With DFT-PBE, we obtain for a sheet of CoF2 an ionization energy of 5.98 eV.